At the r²SCAN+rVV10 level, one CO molecule in CH2-bridged OSG (SiCOH) with CH2 at 25% of the bridging sites (modeled as Si32C16O48H32) (remark: not checked against measurements; the glass is a bond-switching model; in some cells the top is approximate, as no saddle converged) shows a permeation energy barrier ΔE_perm (top of the easiest pathway through the glass, with the free gas as zero), median value for 5 cells of 0.48 eV, a gas permeation activation barrier with zero-point vibrational energy (free gas to the highest point on the easiest path through the amorphous matrix, median for 5 cells) of 0.52 eV, a median migration energy Em of 5 model cells (deepest site to the peak of the lowest-barrier path across the glass) of 0.77 eV and a diffusion activation barrier ED with zero-point vibrational energy (deepest well to the highest point on the easiest path through the amorphous matrix, median for 5 cells) of 0.79 eV.
At the RPBE//rev-vdW-DF2 level, detachment of PF3 from surface-bound Ru(PF3), with both PF3 and Ru staying adsorbed, on Ru(0001) (remark: this method puts whole depositions too far uphill; a bond is so stretched that an adsorbate may be little more than its pieces; a ligand is bound by another atom than usual) shows a ΔE of reaction with adsorbates at infinite separation of -0.13 eV.